DFT results

ferroelectric o-phase (Pca21) Hf0.5Zr0.5O2 (001) layer between two grounded W (110) contacts, 8 cation planes thick, ordered alloy, bcc W strained to fit the film, abrupt single-domain model, polarization counted from cubic fluorite, with Pt in place of the metal of the electrode's first plane at its top interface, polarized away from the top interface
functional: r2SCAN+rVV10
remark: not checked against measurements
mean bulk cation–anion polar displacement along the out-of-plane direction: 0.29 Å